DFT results

Formula & Symmetry & System & Theory & Remark & Result \\
\hline
hydroxylated alpha-Al$_2$O$_3$ (0001) carrying 15.3 × 10¹⁴ bridging OH/cm² & - & band of the bend of OH bonded to two Al (mixed with the bend of OH bonded to two Al and Hf; the highest in wavenumber of 3 such; one mode per cell) at the reacting site before the step O-H* + (O)2HfCl2* → (O)3HfCl* + HCl (earlier: HfCl4 binds at O-H and loses Cl as HCl, then the grafted group loses Cl as HCl to another O-H), computational cell 1.4 nm² in area & rev-vdW-DF2 & such values missed their lab check in r2SCAN+rVV10 & ν̃_harm 1033 cm^-1 \\
H/Si(100)-(2×1) at 1 ML coverage (one H on each dimerized Si) & - & band of the skeletal bend at Si bonded to C, two O and Si (mixed with the Si-Si stretch of Si bonded to C, two O and Si; the highest in wavenumber of 3 such; one mode per cell) at the reacting site after the step Si-H* + SiPh(OMe)3 → Si-SiPh(OMe)2* + MeOH, computational cell 1.2 nm² in area & DFT-PBEsol & the product may have lower forms & ν̃_harm 525 cm^-1 \\
(10$\bar{1}$0) surface of β-Si$_3$N$_4$ bearing 4.5 NH$_2$ and 4.5 NH per square nanometer & - & band of the rock of CH3 bonded to Si (the highest in wavenumber of 3 such; 3 modes per cell) at the reacting site after the step N-H* + SiMe3(NMe2) → N-SiMe3* + HNMe2, computational cell 1.3 nm² in area & r2SCAN+rVV10 & such values missed their lab check in r2SCAN+rVV10; the product may have lower forms & intensity-weighted band centre (harmonic) 855 cm^-1; harmonic band position after H → D exchange 733 cm^-1 \\
hexagonal La2O3 & P-3m1 & Hf on La's site next to interstitial O, charge -1, C3 but nearly C3v symmetry, local vibrational mode: the 3rd highest of 4, mostly of atoms other than the defect's O, 2-fold degenerate & HSE06 at r2SCAN's lattice & its lab check passed, but had no case like this; the structure may be metastable in r2SCAN; may lie within the host's longitudinal optical band & ν$_{harm}$ 562 cm^-1 \\
wurtzite GaN & - & S-Cd pair (S$_\text{N}$–Cd$_\text{Ga}$), charge 0, Cs symmetry, local vibrational mode: the 2nd highest of 3, in a phonon gap & DFT (r2SCAN) & its lab check passed, but had no case like this & ν$_{harm}$ 421 cm^-1; ω$_{harm}$ (³²S → ³⁴S at the defect S atom) 412 cm^-1 \\
CuAu-I ordered InGaAs2 & P-4m2 & Be on Ga's site next to interstitial H, In and Ga in alternate (001) planes (the real alloy is mostly random), charge 0, Cs symmetry, local vibrational mode: the highest of 6, mainly a stretch of As-H & RPBE at r2SCAN's lattice & the cell may be too small & harmonic wavenumber for a supercell of 64 lattice sites with single-k-point sampling 1924 cm^-1 \\
zinc blende GaP & F$\bar{4}$3m & O-O pair (O$_\text{P}$–O$_\text{P}$), charge +2, C2v symmetry, further mode above the host's phonon bands: the only one, largest on a P with 4 Ga as neighbours & DFT (r2SCAN) & - & ν$_{harm}$ 415 cm^-1 \\
2H-WSe$_2$ & P6$_3$/mmc & Mo-Cl pair (Mo$_\text{W}$–Cl$_\text{Se}$), 2H polytype, at the measured lattice, charge +1, Cs symmetry, local vibrational mode: the only one & RPBE & - & ν$_{harm}$ 324 cm^-1 \\
a-SiO$_2$ (4.1 OH/nm²) & - & band of the O-H stretch of hydrogen-bonded OH bonded to Si (the higher in wavenumber of 2 such; one mode per cell) at the reacting site before the step O-H* + SiMe3(OMe) → O-SiMe2(OMe)* + CH4, computational cell 1.5 nm² in area & DFT-PBEsol & such values missed their lab check in r2SCAN+rVV10; one small patch, and a learned potential made the glass & ν̃_harm 3335 cm^-1 \\
amorphous InGaZnO4 with 6.9 OH per nm² & - & band of the O-H stretch of weakly hydrogen-bonded OH bonded to Ga and In (one mode per cell) at the reacting site before the step O-H* + O-SiH3* → (O)2SiH2* + H2 (earlier: SiH3(NiPr2) binds at O-H and loses NiPr2 as HNiPr2), 1.2 nm² cell & r2SCAN+rVV10 & such values missed their lab check in r2SCAN+rVV10; one small patch, and a learned potential made the glass & ν̃_harm 3672 cm^-1; harmonic band position after H → D exchange 2674 cm^-1 \\
2H-MoS$_2$ & - & Nb-N pair (Nb$_\text{Mo}$–N$_\text{S}$), 2H polytype, at the measured lattice, charge -1, Cs symmetry, local vibrational mode: the highest of 4 & RPBE & - & ν$_{harm}$ 581 cm^-1 \\
clean W(110) & - & band of the bend of CH bonded to two C and two W (mixed with the bend of CH bonded to two C and three W; the 4th highest in wavenumber of 5 such; one mode per cell) at the reacting site after the step RuCp2 → Ru(C5H5)* + C5H5*, computational cell 1.1 nm² in area & r2SCAN+rVV10 & such values missed their lab check in r2SCAN+rVV10; the product may have lower forms & ν̃_harm 807 cm^-1 \\